Simulation summary

Al1 Pt1 (space group P2₁3, cubic), freestanding 4.88 nm (100) film, 40 atomic layers, both faces Al/Pt-terminated and cut 0.92 Å above the next Al/Pt layer
functional: r2SCAN meta-GGA
relaxed interlayer spacing (layers 1 and 2 from the top): 0.731 Å
relaxed interlayer spacing (layers 2 and 3 from the top): 1.616 Å
relaxed interlayer spacing (layers 3 and 4 from the top): 0.858 Å

ditungsten nitride (space group I4₁/amd, tetragonal), freestanding 0.43 nm (100) film, 2 atomic layers
functional: r2SCAN meta-GGA
relaxed interlayer spacing (layers 1 and 2 from the top): 2.086 Å